Calculated properties

r²SCAN+U+rVV10 predicts that TlMn2Cl6 (P-31m) has a bulk elastic modulus of 30 GPa.
r²SCAN gives Be4TeO7(110) surface (F-43m) an E_surf of 1.3 J/m^2.
r²SCAN+rVV10 predicts that In4GeSb2Te (I-42m) has an average volume per atom of 33 Å3/atom.
r²SCAN predicts that Li2Ti4O9 (P-3c1) has a highest principal lattice thermal conductivity (LTC) at 300 K from an r2SCAN phonon BTE calculation of 4.27 W/(m K).
r²SCAN+D4 gives anti-CdI2-type Ti2O a shear elastic modulus of 122 GPa and an E of 305 GPa.
r²SCAN+rVV10 predicts that Li3Pd4 (I4/mmm) has a shear elastic modulus of 39 GPa and an E of 104 GPa.
Meep, on r²SCAN with the gap of HSE06 predicts that Mg2CdSe3 (Cc) has a wire grid polariser extinction ratio (ER) at 193 nm of 31.0 dB and an optical transmittance of the wire grid at a wavelength of 193 nm of 26 %.
r²SCAN gives wurtzite-derived Zn3MoN4 (remark: without LO-TO splitting) an ω_max(Γ) of 848 cm⁻¹.
r²SCAN, from the optical spectrum predicts that Zr4CuAl (I422) has a free-carrier plasma energy of 2.31 eV.
r²SCAN gives Ba8Sb10O27 (R3) a ΔH_f of -2.1 eV/atom.
HSE predicts that Ba(O2)3 (C2/c) has a theoretical E_gap of 1.2 eV.
r²SCAN+U gives Ag2NiMnO4 (P2/c) a ΔH_f of -1.2 eV/atom.
r²SCANh, of the electrons alone, at long wavelengths gives VSbO5 (Cc) a RI of 2.015 and a n_max − n_min of 0.183.
linear response in r²SCAN gives YAu6Si2 (P4/mmm) a λ of 0.54.
r²SCAN predicts that Li2GeSe3 (Cmc21) has a r2SCAN-BTE κ_l ∥ a at 300 K of 2.47 W/(m K), a b-axis lattice thermal conductivity at 300 K from the Boltzmann transport equation with r2SCAN of 2.80 W/(m K), a κ_L along c at 300 K (r2SCAN-BTE) of 3.31 W/(m K), a phonon mean free path at 50% cumulative lattice thermal conductivity at 300 K (BTE, r2SCAN) of 50.8 nm, an isotopically pure average lattice thermal conductivity at 300 K (r2SCAN, BTE) of 2.91 W/(m K) and a 4-phonon to total scattering rate ratio for heat-carrying modes (phonon BTE, r2SCAN, 300 K) of 13.6 %.
r²SCAN gives Ti2GeSi3 (Amm2) a crystallographic density D_x of 4.77 g/cc, a formation energy with respect to competing phases of 49 meV per atom, a cohesion energy of 5.03 eV/atom and a Fermi-level density of states of 0.24 per eV per atom.